SevenNet-0+D3(BJ) (machine-learned potential) gives NbAsO5 (space group Pnma) an energy of formation of -1.87 eV per atom.

r2SCAN+D4 gives Ba4F4ICl3 (space group I4mm) (remark: doubtful: it includes the strain energy of another functional's geometry) an energy of formation of -3.57 eV per atom.

PBEsol gives ZnSiAsSb (space group R3m) an energy of formation of -0.02 eV per atom.

RPBE predicts that ordered Mg0.75Zn0.25O (space group Cmmm) (remark: doubtful: it includes the strain energy of another functional's geometry) has an energy of formation of -2.20 eV per atom.

r2SCAN predicts that Zr2Al (space group I4/mcm) has an energy of formation of -0.37 eV per atom.

PET-MAD-S 1.6 (machine-learned potential) predicts that a sheet of TaW2S6 has an energy of formation of -1.03 eV per atom.

optB86b-vdW predicts that Si2CGe (space group R3m) (remark: doubtful: it includes the strain energy of another functional's geometry) has an energy of formation of 0.36 eV per atom.

PET-MAD-S 1.6 (machine-learned potential) predicts that Ti2InC MAX phase has an energy of formation of -0.83 eV per atom.

LDA predicts that Ge2Bi2S2Te3 (space group Cm) (remark: doubtful: it includes the strain energy of another functional's geometry) has an energy of formation of -0.17 eV per atom.

PBE+D3(BJ) gives ordered Cd0.25Zn0.75S0.5Te0.5 (space group Cmm2) an energy of formation of -0.57 eV per atom.

SevenNet-0+D3(BJ) (machine-learned potential) gives ordered In0.25Ga0.75Se (space group Cm) an energy of formation of -0.55 eV per atom.

r2SCAN predicts that SnPbGe2Se2S2 (space group P1) (remark: doubtful: it includes the strain energy of another functional's geometry) has an energy of formation of -0.34 eV per atom.